Simulation summary

crystal & system & theory & remark & zinc-67 quadrupolar coupling C_Q [MHz] \\
\hline
low-density non-crystalline InGaZnO$_{4}$ (mass density 5.53 g/cm³) & Zn atom (bonded to 5 O; to 4 O without the defect; 3.56 Å from the defect) at an O vacancy holding two H (charge 0; as two H on metals; the missing O was bonded to 4 In; nearest metals In at 2.1 Å, In at 2.3 Å, In at 2.3 Å, In at 2.5 Å and Zn at 3.5 Å) & HSE06 on r2SCAN geometries & such values missed their lab check; a learned potential made the glass; the structure isn't a minimum in HSE06 & -16.3 \\